DFT results

GGA-PBEsol run on InScNa₂Cl₆ (space group #146) finished: lowest optical-branch frequency at the BZ center (negative for an imaginary mode) = 47.86 cm^-1, relative permittivity ε_r (electronic contribution, averaged over directions) = 3.494, n_∞ (orientational average) = 1.869, signed birefringence (n_ε − n_ω) = 0.011